At the r2SCAN+rVV10 level, the Ca35ZrN12Te18(1 0 -1) surface in P1, no. 1 shows a surface energy of 0.8 J/m². According to r2SCAN+rVV10, NaSbBr4 in P2/c, no. 13 has a volume of 32 Å³ per atom. According to r2SCAN+rVV10, NaCa8Mn15Sb16 in Cm has a bulk modulus of 47 GPa. At the r²SCAN level, Pd3CuGa in Cmmm, no. 65 shows a volume of 14 Å³ per atom. According to r2SCAN+U, a neutral V vacancy in Mg2VO3 in Immm (V-rich) has a formation energy of 1.3 eV. According to r2SCAN+rVV10, LaIr2Ge2 in P4/nmm, no. 129 has a density of 11.99 g/cm³, an energy above competing phases of -62 meV/atom, a cohesive energy of 6.38 eV/atom and a states at Fermi level of 0.52 per eV per atom. At the r²SCAN level, interstitial He in Hf5ZrC4 in C2/m shows a binding energy of one added He atom of -2.43 eV, a volume that one added He atom takes up of 5.1 Å³ and a change of the cell's net moment with one He atom added of 0.00 μB. According to r2SCAN+rVV10, CdMoN2 in P63mc, no. 186 has a net magnetic moment of 0.0 μB per atom.